First-principles data

At the rVV10 level, Sn3V2Se10 (space group P-3m1) (at 8 GPa) shows a density of states within about 0.4 eV of the Fermi level of 0.435 states/eV per atom, a spin polarisation near the Fermi level of 62.96 % and a largest spin moment on one atom of 1.361 μB.

At the r2SCAN meta-GGA level, In2Al4As3P3 (space group P3m1) shows a bulk modulus of 76 GPa.

According to r2SCAN meta-GGA, Co2Fe2Mn3 (space group Fmmm) (at 1.5 GPa) has a density of states within about 0.2 eV of the Fermi level of 0.630 states/eV per atom, a spin polarisation near the Fermi level of -52.60 % and a largest spin moment on one atom of 3.650 μB.

At the BEEF-vdW level, Cu2SnIn (space group P-6m2) (remark: doubtful: it includes the strain energy of another functional's geometry) shows an energy relative to the P-3m1 order with 50% unlike pairs of -4.322 meV/atom.

At the r2SCAN meta-GGA level, Ga2CdS2Se2 (space group P1) shows a bulk modulus of 41 GPa.

At the N12-SX level, a sheet of PbFI shows an ionization potential of 7.03 eV.

According to r2SCAN meta-GGA, PbZn5Te6 (space group P3m1) has a volume of 31.0 Å³ per atom.

According to mBEEF, Ga2InZn3Pt8Ti2 (space group I4/mmm) (remark: doubtful: it includes the strain energy of another functional's geometry) has an energy of formation of -0.72 eV per atom.

According to PBEsol+D3(BJ), MgBi2O4 (space group C2/m) (on the lattice of CdBi2O4) has a hole mass (harmonic mean over directions) of 1.180 m_e.

At the HSE06 hybrid DFT level, ScLiTe2 (space group Pmma) shows a calculated band gap of 0.00 eV.

At the HSE06 hybrid DFT level, SiBi4Se7 (space group P-3m1) shows a calculated band gap of 0.82 eV.

At the v2-sregTM level, V2Pb3SrO8 (space group Amm2) shows a density of states within about 0.4 eV of the Fermi level of 0.258 states/eV per atom, a spin polarisation near the Fermi level of 91.84 % and a largest spin moment on one atom of 1.012 μB.